Computed values

rev-vdW-DF2 run on Mo(CH3NCH2)(N(CH3)2) adsorbed on Mo/N-terminated β-Mo2N(001) (remark: this method missed its lab check) finished: ΔE_form (ref. Mo(s), CH₄(g), NH₃(g), H₂(g)) = 2.30 eV
r2SCAN+rVV10 run on 50 cat.% Zr-doped tetragonal HfO₂ (P42/nmc), dopants filling adjacent cation planes in turn normal to the polar-phase b axis, no applied stress or strain, modeled with a Hf₁₆Zr₁₆O₆₄ cell finished: pseudocubic lattice parameter, shortest axis = 5.064 Å, length of the middle pseudocubic axis = 5.064 Å, longest edge of the pseudocubic cell = 5.188 Å
r2SCAN+rVV10 with HSE06 band edges run on GeAsSe in Pnna, interstitial Ni (remark: a lower state may be missing; less sure for a partly filled d or f shell; a charge may not be stable) finished: (+1/+2) charge transition level above the VBM = 0.22 eV, (+1/+2) charge transition level below the CBM = 2.05 eV
rev-vdW-DF2 run on hydroxylated wurtzite ZnO(0001), with 5.6 bridging OH per nm², band of the bend of OH bonded to Mo and Zn (the lower in wavenumber of 2 such; one mode per cell) at the reacting site after the step O-H* + MoO2Cl2 → O-MoO2Cl* + HCl, 1.1 nm² cell (remark: not checked against measurements; the slab has an unscreened polarization field; the product may have lower forms) finished: IIR per cell (E ⊥ surface) = 19 km/mol